First-principles data

Compound & Space group & Case & Theory & Remark & WF [eV] \\
\hline
Ir4Co & I4/m, No. 87 & (110) surface, 12.6 Å thick & HSE & doubtful & 5.08 \\
Ca2Ni & Pnma, No. 62 & (010) surface, 7.9 Å thick & HSE & - & 2.75 \\
AgIn2Sn2 & I4mm, No. 107 & (110) surface, 11.5 Å thick & GGA-PBEsol & - & 4.02 \\
Zr2WSi2 & P4/mbm & (100) surface, 10.0 Å film & r2SCAN+SOC & - & 3.89 \\
TaW2S4Se2 & - & 2D sheet & TM & doubtful & 5.34 \\
Ta2WTiC4 & - & (100)-oriented slab, thickness ~9 Å, Hf replacing the outermost Ti atoms & r²SCAN & - & 3.40 \\
L10 VPt & - & (101) surface, 6.6 Å thick & r²SCAN & - & 5.03 \\
La8PdSn2 & - & (001)-oriented slab, roughly 13 angstroms thick, using the ordered phase's crystallographic axes, outermost lanthanum atoms replaced by lutetium & HSE & - & 3.22 \\